Within r²SCAN, SrCa₃IrO₆ (11-1) (C2, monoclinic) (outermost layer Sr, subsurface CaO₂, from the bulk band edges) is found to have a valence band maximum below the vacuum level of 2.66 eV. ZnBeGe₂N₄ (101) (I-4, tetragonal) (outermost layer half a layer of Zn, subsurface N, from the bulk band edges) was studied in r²SCAN, where its valence band maximum below the vacuum level equals 6.13 eV.